r2SCAN with the gap of HSE06, with independent particles gives SnTa2O6 [#160] a highest principal refractive index at 532 nm of 2.42. r2SCAN with the gap of HSE06, with independent particles gives Pb4Hf3TiO12 [R3] a highest principal refractive index at 532 nm of 2.46.